According to RPBE, chlorine at the Σ13 (431)[-111] symmetric tilt boundary of face-centered cubic Cu (Γ = 1/0.98 atoms/nm²) (remark: the same calculation in r2SCAN missed its lab check) has a segregation energy at the preferred site with respect to the substitutional position in bulk Cu (negative = exothermic) of -1.04 eV.
According to PBEsol, tin at the coincidence-lattice interface of copper (111) with the nitrogen-terminated (111) face of TiN (0.66 nm² of interface per solute atom, surface cell ratio 4:3, relative rotation 30°, residual TiN strain -2.4% / -2.4%) (remark: not checked against measurements; an idealized interface, with no sites tried inside the TiN) has a segregation energy at the preferred site with respect to the substitutional position in bulk Cu (negative = exothermic) of 0.02 eV.
At the RPBE level, Bi at the Cu/β-Si₃N₄ coincidence phase boundary, (111) plane of Cu against (0001) plane of β-Si₃N₄ (0.50 nm² of interface per solute atom, surface cell ratio 9:1, relative rotation 0°, residual Si₃N₄ strain -0.3% / -0.3%) (remark: not checked against measurements; an idealized interface, with no sites tried inside the Si3N4) shows a segregation energy at the preferred site with respect to the substitutional position in bulk Cu (negative = exothermic) of -0.90 eV.
According to r²SCAN, Zn at the coincidence-site-lattice interface Cu(111)/bcc Ta(110) (interfacial solute density of one atom per 0.78 nm², 14:10 surface cells in coincidence at 10.2°, tantalum layer strained by 3.1% and -2.7%) (remark: not checked against measurements; an idealized interface, with no sites tried inside the Ta) has a segregation energy at the preferred site with respect to the substitutional position in bulk Cu (negative = exothermic) of -0.07 eV.
At the r²SCAN level, Ru at the coincidence interface of Cu(111) with Ta-terminated WC-type TaN(0001) (substituting on the most compressed Cu site, one solute atom per 0.66 nm², matched at 4:3 surface cells, rotated by 30°, TaN strained by -0.6% and -0.6%) (remark: not checked against measurements; an idealized interface, with no sites tried inside the TaN) shows a segregation energy relative to a substitutional site in bulk Cu (negative = favorable segregation) of -0.10 eV.
At the r²SCAN level, Co at the coincidence interface of Cu(111) with Ta-terminated trigonal Ta2N(0001) (substituting on the most compressed Cu site, one solute atom per 0.72 nm², matched at 13:9 surface cells, rotated by 13.9°, Ta2N strained by -1.2% and -1.2%) (remark: not checked against measurements; an idealized interface, with no sites tried inside the Ta2N) shows a segregation energy relative to a substitutional site in bulk Cu (negative = favorable segregation) of -0.02 eV.